Calculations on the Ruddlesden-Popper phase Sr5Ti4O13 with 1 Sn substituted for Ti in a cell of 2 formula units (stress-free, space group P1, the ideal Ruddlesden-Popper cell's axes a ≤ b, single domain at 0 K and fixed strain) with PBEsol (remark: the same calculation in r2SCAN+rVV10 missed its lab check; a very soft mode makes the permittivity uncertain along one axis; functionals disagree on whether it's polar; the cell is polar, so this may be a frozen ferroelectric's response) yield a min. principal dielectric constant (static) of 52.5, an intermediate principal static relative permittivity of 334 and a static relative permittivity εr (maximum principal value) of 429.